Calculated properties

Compound & Space group & System & Functional & Result \\
\hline
Zn$_2$Cd$_4$SSe$_5$ & No. 156 & point defect $\mathrm{Mg_{Zn}}$ (site 2 of 2), 1 in every 6 substituted & r²SCAN & lattice parameter along the a axis 4.200 Å; c lattice constant 20.75 Å; average distance from the dopant site to its 4 nearest neighbors 2.601 Å; atomic volume change ΔΩ/Ω$_0$ 0.757 % \\
PbCa$_3$F$_8$ & No. 221 & point defect $\mathrm{Cl_{F}}$, 1 in every 16 substituted & PBE & lattice parameter along the a axis 5.750 Å; average distance from the dopant site to its 10 nearest neighbors 2.847 Å; atomic volume change ΔΩ/Ω$_0$ 5.701 % \\
Al$_2$NP & No. 160 & - & PBE+D4 & theoretical energy of the lowest unoccupied state relative to the highest occupied state 0.000 eV \\
ZnCdS$_2$ & No. 156 & (11-20) slab, film thickness 7.9 Å & PBEsol & theoretical VBM–CBM gap 2.16 eV \\